First-principles data

r2SCAN meta-GGA run on Na2O6PaU [P21/c] finished: cell volume per atom = 14.3 Å3/atom
r2SCAN meta-GGA run on GaNi4Zn5 [C2/m] finished: EFG tensor eigenvalue Vzz for Ga = 12.4 ×10²¹ V/m², Ga-site field-gradient asymmetry parameter = 0.01, Ga quadrupolar coupling constant CQ (absolute value) = 51.4 MHz, maximum gallium nuclear quadrupole resonance (NQR) frequency = 25.7 MHz
r2SCAN meta-GGA run on CaGaSc [Pnma] finished: calculated minimum direct energy gap = 0.36 eV
r2SCAN meta-GGA run on GaScZr [Fmmm] finished: net spin moment = 0.00 μB/atom
r²SCAN+rVV10 run on AuSn4Te5 [I4/mmm] finished: wavelength of the dip in reflectivity = 480 nm, reflectivity at the dip = 67 %
r²SCAN+rVV10 run on Ag3F6S [Cmc21] finished: ΔEf = -1.28 eV atom⁻¹
r2SCAN meta-GGA run on Ga2NiY2 [C2/m] finished: bulk modulus K = 84 GPa
HSE06 hybrid DFT run on Al4SnTe7 [Pmn21] finished: calculated bandgap = 2.15 eV